r2SCAN on PBEsol geometries predicts that amorphous Ti48Si12C40 (melt-quenched) (remark: some light atoms bonded to each other; a learned potential made the glass) has a density of states at the Fermi level of 0.43 states/(eV atom).
transition-state theory on rev-vdW-DF2//r2SCAN+rVV10 predicts that the reaction (O)2Ta(NMe2)3* + H2O → (O)2Ta(NMe2)2(OH)* + HNMe2 (co-reactant's ligand exchange; following O-H* + Ta(NMe2)5 → O-Ta(NMe2)4* + HNMe2 and then O-H* + O-Ta(NMe2)4* → (O)2Ta(NMe2)3* + HNMe2; the grafted Ta is bonded to two O of the surface) on SiO2 (amorphous, OH coverage 4.1 nm⁻²) (in-plane supercell area of 1.45 nm²) (remark: r2SCAN+rVV10 missed its lab check on barriers; a higher saddle may lie on the way; one patch of a glass that a learned potential made) has a log10 of the rate of crossing the barrier in s⁻¹ (from the gas at 1 Torr, per free site, 100 °C) of 4.6, a log10 of the rate of crossing the barrier in s⁻¹ (from the gas at 1 Torr, per free site, 200 °C) of 4.0, a log10 of the rate of crossing the barrier in s⁻¹ (from the gas at 1 Torr, per free site, 300 °C) of 3.6, a log10 of the rate of crossing the barrier in s⁻¹ (from the gas at 1 Torr, per free site, 400 °C) of 3.3, a log10 of the rate constant of crossing the barrier in s⁻¹ (from the adsorbed state, 100 °C) of 5.8 and a log10 of the rate constant of crossing the barrier in s⁻¹ (from the adsorbed state, 200 °C) of 7.2.
PBEsol gives the band of the skeletal bend at N bonded to two C and two Ru (mixed with the rock of CH3 bonded to N; symmetric Ru-N stretch of N bonded to two C and two Ru; the highest in wavenumber of 3 such; one mode per cell) at the reacting site before the step NMe2* → NMe* + CH3* (earlier: NMe2 is adsorbed alone) on uncovered (0001) face of ruthenium (in-plane cell area of 1.0 nm²) (remark: such values missed their lab check in r2SCAN+rVV10) a harmonic wavenumber of 500 cm-1.
r2SCAN+rVV10 gives an N dangling bond (backed by three Ga) near the interface of Al2SiO5 on GaN(0001) (1.0 Å into the GaN from interface 2, the N face, (000-1), of GaN against Al2SiO5, total charge 0, reaction: N-H + H′2 → N-H′ + HH′) (remark: one path at one site in one model; not checked against measurements) an energy of the initial state relative to the neutral passivated site alone and H2 in the gas of 0.02 eV, an energy of the transition state relative to the neutral passivated site alone and H2 in the gas of 2.17 eV and an energy of the final state relative to the neutral passivated site alone and H2 in the gas of 0.02 eV.
r2SCAN on HSE06 geometries gives antisite Si on the N sublattice complexed with a Ge atom occupying a Si lattice site (Si_N–Ge_Si) in beta-trisilicon tetranitride (charge +2, spin 1/2, on the N site with 3 Si at a mean 1.74 Å, about Cs symmetry, nucleus: N with 3 Si at 1.73 Å, 5.39 Å from the atom with the most spin, mean of 2 alike) a quadrupole coupling eQVzz/h of ¹⁴N of -2.30 MHz and a net spin on the atom (in its Voronoi cell) of 0.005 electrons.
rev-vdW-DF2 gives CH3 adsorbate on RhSi(011) in the MnP structure type (axis setting b < a < c), Si-terminated and precovered with 20.2 Rh atoms per nm² (in-plane cell area 1.58 nm²) a net Bader charge on the adsorbate of -0.09 e, a work function change on adsorption of -0.12 eV and a highest harmonic wavenumber of the adsorbate of 3029 cm-1.
PBE0-D3(BJ) on r2SCAN+rVV10 geometries predicts that the reaction Si-C + HCl → Si-Cl + H-C of one molecule with one Si-C bond in hydrogen-free silicon oxycarbide glass with 9 atomic percent carbon (simulated as Si42C10O64) (at a representative 1.89 Å Si–C bond, with the attacked Si coordinated by 3 O and 1 C, and the leaving C by 4 Si at 107°, 114° and 117° to that bond) (remark: barely checked against measurements; the glass is a bond-switching model; probably about 0.2 eV too low, to judge by coupled cluster on molecules) has a transition-state energy (relative to the free gas and the empty glass) of 2.79 eV and an activation barrier (from the molecule's lowest state beside the bond) of 1.85 eV.
a mean-field microkinetic model on optB88-vdW//rev-vdW-DF2 (worse than guessing on published processes) predicts that thermal ALD of Ni2Al3 on Al-terminated Ni2Al3(10-11) from Ni(tmeda)Cl2, then AlCl3, then H2 (doses: 10 Pa for 2 s then 100 Pa for 10 s then 100 Pa for 10 s, with 5 s purges, tmeda: tetramethylethylenediamine) (remark: this model missed its lab check; the precursor already loosens a ligand as it lands; the model has no sink for the precursor's carbon, so any that stays limits growth; no growth of Ni2Al3; that may be false, as this functional puts deposition too far uphill) has a net Al growth per cycle (100 °C) of 0.00 atoms/nm², a net Ni growth per cycle (100 °C) of 0.00 atoms/nm², a net Al growth per cycle (300 °C) of 0.00 atoms/nm², a net Ni growth per cycle (300 °C) of 0.00 atoms/nm², a net Al growth per cycle (400 °C) of 0.00 atoms/nm² and a net Ni growth per cycle (400 °C) of 0.027 atoms/nm².
RPBE on rescaled r2SCAN geometries predicts that carbon trapped by the aluminum vacancy in AlNTi2 (#194) (C surrounded by 3 Ti and 2 Al, including the cost of creating the vacancy, relative to C in diamond and pure elemental Al) (remark: not checked against measurements; a site further from the vacancy may bind it more) has a solution energy (without zero-point energy) of 3.61 eV.
PBEsol ΔSCF on r2SCAN+rVV10 geometries gives a surface Al atom (bonded to 3 O, and to Cl of the adsorbate; 0.4 Å above the adsorbate-free surface's top heavy atom; Al-O 1.72 to 1.75 Å, Al-adsorbate Cl 2.28 Å; one of 3 alike) beside the adsorbed product of the step SiCl3* → SiCl2* + Cl* (earlier: Si2Cl6 dissociates at its bond to SiCl3; SiCl3 = trichlorosilyl) on pristine (0001) facet of α-phase Al2O3 (0.73 nm⁻² coverage) (remark: its lab check passed, but had no case like this; its calibration, in a metal, may not carry over; the product may have lower forms) a core-level Al 2p3/2 binding energy (from the vacuum level of the adsorbate-free surface, calibrated to one measured line) of 78.32 eV.
ωB97M-V//r2SCAN+rVV10 predicts that the reaction MoO2Cl2 → MoO2Cl* + Cl* (dissociative adsorption) on bare bixbyite In2O3(111) (A = 1.78 nm² per surface cell) (remark: not checked against measurements; the product has a lower form) has a reaction energy (from the separated reactants to the product) of -2.84 eV and a reaction energy (from the separated reactants to the product, at the best site found) of -3.22 eV.
harmonic transition-state theory on optB88-vdW//rev-vdW-DF2 gives the reaction Ir(MeCp)* + O* → Ir(cyclo[C(CH2)CHCHCHCH])* + OH* on Ir(100) (remark: the same calculation in rev-vdW-DF2 missed its lab check on barriers; an adsorbate's ring lies on the surface, and has nearly left its metal) a log10 of the backward rate constant in s⁻¹ (300 °C, per site at unit coverages) of 1.7.
transition-state theory with Eckart tunneling on CCSD(T)//ωB97X-D3(BJ) predicts that the protolytic elimination of CH4 from Sn(CH3)2(OH)2 + H2O to form Sn(CH3)(OH)3 in the gas phase (remark: the same calculation in ωB97M-V missed its lab check on rates; its basis overbinds saddles with such heavy atoms, so the barrier is probably too low) has a log10 of the rate constant in cm³ molecule⁻¹ s⁻¹ (100 °C, high-pressure limit) of -32.1, a log10 of the rate constant in cm³ molecule⁻¹ s⁻¹ (200 °C, high-pressure limit) of -28.4, a log10 of the rate constant in cm³ molecule⁻¹ s⁻¹ (300 °C, high-pressure limit) of -25.9 and a log10 of the rate constant in cm³ molecule⁻¹ s⁻¹ (400 °C, high-pressure limit) of -24.1.
DD-PBE0 predicts that interstitial F in amorphous Ga-Zn oxide (Ga:Zn = 2:1) (at a site where it rests at charge -1 as a fluoride ion, with F bonded to Ga at 1.84 Å, Fermi level at the conduction band minimum, against ½F2) (remark: a learned potential made the glass; not checked against measurements; one site in one model) has a formation energy (charge -1) of -3.85 eV.
HSE06 gives zinc and tungsten co-doped tetragonal-phase Hf0.5Zr0.5O2 (P42/nmc), at 6.25% and 6.25% of cation sites, respectively (zero stress, one Hf14Zr14Zn2W2O64 special quasirandom structure (SQS)) (remark: not checked against measurements; the tetragonal cell is distorted, and is tetragonal only on average; the cell is held, and may deform if free) a mean optical permittivity of 4.55.
transition-state theory on RPBE with r2SCAN+rVV10's prefactor predicts that an isolated Ta adatom on Pt(111) under 3% biaxial compressive strain (remark: not checked against measurements) has a rate per path of hopping in the easiest direction (25 °C) of 1.5e+11 s⁻¹.
LC-ωPBE-D3(BJ)/SMD//B3LYP-D4 gives F⁻-induced Si–O bond scission in the SiGe model cluster SiH2(GeH3)-OH in water (with 3 extra explicit water molecules and 1 M etchant, via an associative route) (remark: this method missed its lab check; rough, as its top isn't a saddle) a Gibbs energy barrier at 25 °C (largest rise from the reactants or any minimum reached first) of 87.2 kJ/mol and a log10 of the Eyring rate per bond in s⁻¹ (25 °C, 1 mol/L of etchant) of -2.5.
HSE06 gives a Cu atom occupying a Ge lattice site (Cu_Ge) in rutile germanium(IV) oxide (#136) (charge +1, spin 2, about C2v symmetry, nucleus: Ge with 6 O at 1.82 to 1.98 Å, 2.94 Å from the atom with the most spin, mean of 2 alike) a quadrupole coupling eQVzz/h of ⁷³Ge of 22.8 MHz, a field-gradient asymmetry η of 0.12, a net spin on the atom (in its Voronoi cell) of -0.009 electrons, a net s spin on the atom (in its PAW sphere) of -0.004 electrons, a net p spin on the atom (in its PAW sphere) of -0.008 electrons and a net d spin on the atom (in its PAW sphere) of -0.001 electrons.
PBEsol gives gallium and phosphorus co-doped tetragonal-phase Hf0.5Zr0.5O2 (P42/nmc), at 9.38% and 9.38% of cation sites, respectively (zero stress, one Hf13Zr13Ga3P3O64 special quasirandom structure (SQS)) (remark: the same calculation in r2SCAN+rVV10 missed its lab check; the tetragonal cell is distorted, and is tetragonal only on average) a mean static permittivity (at fixed strain) of 27.3, a lowest principal static permittivity (at fixed strain) of 23.7, a middle principal static permittivity (at fixed strain) of 26.4 and a highest principal static permittivity (at fixed strain) of 31.8.
rev-vdW-DF2 with HSE06 band edges predicts that a Zr atom occupying an Al lattice site (Zr_Al) in ordered Ga0.75Al0.25P (#215) (ordered alloy, chemical potentials referenced to the elemental phases) (remark: not checked against measurements) has a formation energy with Fermi level in mid gap of 1.29 eV and a most stable charge with Fermi level in mid gap of 1 e.
ωB97M-V//ωB97X-D3(BJ) gives gaseous V(NCO)4 (name: tetrakis(isocyanato)vanadium) (remark: not checked against measurements) an adiabatic ionization energy of 8.75 eV and a vertical electron affinity of 3.72 eV.
r2SCAN gives an In atom (with a share of the trapped electrons; neighbours O at 2.14, 2.15, 2.26 and 2.42 Å; nearest metal In at 2.84 Å; 2.02 Å from the defect) at an O vacancy holding one H (charge -1; as H on metal; the missing O was bonded to 3 In and 1 Zn; nearest metals In at 1.6 Å, In at 2.0 Å, Zn at 2.3 Å, In at 2.7 Å and In at 3.6 Å) in a-InZnO (In:Zn = 1:3) (remark: not checked against measurements; a learned potential made the glass; it may ionize in a larger cell; metals trap two of the electrons, and in HSE06 such forms are almost never as stable as charge +1; without the cell's charged background, about 0.2 eV higher per unit of positive charge; with the core hole its sign may differ) an initial-state In 1s binding-energy shift (relative to its element's mean in the defect-free film) of 0.04 eV and an initial-state In 1s binding-energy shift (relative to the same atom without the defect) of -0.02 eV.
r2SCAN gives Al solute in nickel disilicide (#225) (rich limits from the elemental reference phases or the onset of spontaneous vacancy formation, neglecting secondary compound phases) (remark: not checked against measurements) an equilibrium activation energy of diffusion as an interstitial, from its most stable site (Ni-rich) of 6.30 eV and an equilibrium activation energy of diffusion as an interstitial, from its most stable site (Si-rich) of 6.13 eV.
r2SCAN gives N_O-H complex near the a-Al2O3/a-InGaZnO4 interface (distance from interface 2 into the amorphous InGaZnO4: 2.7 Å) (remark: one site in one model; the defect moves or rebonds away from this site; an unsure charge correction; the passivant doesn't stay bonded at the defect; includes a wider rearrangement of the stack; its depth differs with its charge; not checked against measurements) a binding energy (positive if bound) relative to a free H atom (Fermi level at mid-gap of amorphous InGaZnO4) of 3.21 eV.
r2SCAN+rVV10 predicts that the reaction In(CH3)2* → InCH3* + CH3* (decomposition of an adsorbed fragment; the group's CH3 moves to a surface Al atom that is three or more bonds from its site, and its In atom bonds to a surface N atom that is two bonds from its site) at two bonded surface atoms (Al-H and N-In(CH3)2) on otherwise bare AlN(10-10) surface (in-plane supercell area of 1.23 nm²) (remark: not checked against measurements) has a reaction energy of -0.34 eV and a reaction energy (to the product, at the best site found) of -0.47 eV.
r2SCAN predicts that a Ti atom occupying a Zr lattice site complexed with a C atom occupying an O lattice site (Ti_Zr–C_O) in monoclinic zirconium(IV) oxide (most stable geometry for each charge state) (remark: its two charges lie on unlike sites or axes; not checked against measurements) has a transition level above valence band (+2/-2) of 2.42 eV, a pressure coefficient of the transition level's height above the valence band (+2/-2) of 13 meV/GPa and a pressure coefficient of the transition level's depth below the conduction band (+2/-2) of -12 meV/GPa.
r2SCAN+rVV10 gives the reaction H2O(g) → O(surface) + H2(g) on initially bare Pd(111), after adsorbing 7.6 O per nm² (0.79 nm² cell) (remark: this method missed its lab check; a rebuilt layer, which a real surface needn't reach; its electronic state is in doubt; r2SCAN+rVV10's magnetism here may be an artefact) a mean reaction energy (from zero up to this coverage) of 1.37 eV.
CCSD(T)//ωB97X-D3(BJ) gives the protolytic elimination of HI from NbI5 + H2O2 to form Nb(OOH)I4 in the gas phase (remark: the same calculation in ωB97M-V missed its lab check on transition metals' reaction enthalpies) a reaction enthalpy at 298 K of -30.5 kJ/mol.
rev-vdW-DF2 gives CH3OH adsorbed on Mo(110) with an O precoverage of 8.0 nm⁻² (in-plane cell area 1.12 nm²) a net Bader charge on the adsorbate of 0.08 e, a work function change on adsorption of -0.86 eV and a highest harmonic wavenumber of the adsorbate of 3497 cm-1.
r2SCAN predicts that Lu on Hf's site next to Y on Hf's site in monoclinic HfO2 (P21/c) (charge 0) (remark: such values missed their lab check) has an initial-state O 1s binding-energy shift from the perfect crystal (one atom 1.3 Å from the defect's centre) of -0.26 eV, an initial-state O 1s binding-energy shift from the perfect crystal (one atom 1.9 Å from the defect's centre) of 2.44 eV, an initial-state O 1s binding-energy shift from the perfect crystal (one atom 2.5 Å from the defect's centre) of -0.32 eV, an initial-state O 1s binding-energy shift from the perfect crystal (one atom 2.8 Å from the defect's centre) of -0.15 eV, an initial-state O 1s binding-energy shift from the perfect crystal (one atom 2.9 Å from the defect's centre) of -0.13 eV and an initial-state O 1s binding-energy shift from the perfect crystal (one atom 3.0 Å from the defect's centre) of -0.12 eV.
r2SCAN+rVV10//rev-vdW-DF2 predicts that the reaction Rh(acac)(CO)2* + H* → Rh(CO)2* + Hacac* on Rh(100) (Hacac: acetylacetone (enol), acac: acetylacetonate) (remark: this method puts whole depositions too far uphill) has a reaction energy (each species adsorbed separately) of 0.25 eV.
r2SCAN+rVV10 with HSE06 band edges gives P on Sb's site in Al4Sb3As (P-43m) (an ordered alloy, with the pure elements as reservoirs) (remark: not checked against measurements) a formation energy with Fermi level in mid gap of -0.71 eV and a most stable charge with Fermi level in mid gap of 0.00 e.